When a two-dimensional crystal of monoclinic ordered PtSe₁.₅Te₀.₅ (#6) (2 layers) is calculated with DFT-LDA (remark: doubtful), the electron affinity is 4.55 eV.